Calculated properties

compound, space group, method, result
BeHgS2, #122, DFT (r2SCAN), crystal density 5.893 g/cm^3; nearest-neighbor distance averaged over all atoms 2.235 angstrom; lattice parameter along the a axis 5.487 angstrom; c 10.25 angstrom; shortest Hg–X distance (X any atom) 2.564 angstrom
ordered CsNa1.5Li0.5P, #6, hybrid DFT (HSE06), crystal density 2.761 g/cm^3; nearest-neighbor distance averaged over all atoms 2.995 angstrom; lattice parameter along the a axis 6.997 angstrom; unit cell dimension b 4.858 angstrom; c 7.141 angstrom; interaxial angle β in the conventional cell 90.63 °
LaPd2Sb, #166, DFT (r2SCAN), crystal density 8.771 g/cm^3; nearest-neighbor distance averaged over all atoms 2.819 angstrom; lattice parameter along the a axis 4.643 angstrom; c 14.40 angstrom; average distance from the La site to its 14 nearest neighbors 3.353 angstrom
KAlS2, P-4m2, hybrid DFT (HSE06), crystal density 2.070 g/cm^3; nearest-neighbor distance averaged over all atoms 2.474 angstrom; lattice parameter along the a axis 3.769 angstrom; c 7.353 angstrom; average distance from the K site to its 4 nearest neighbors 3.038 angstrom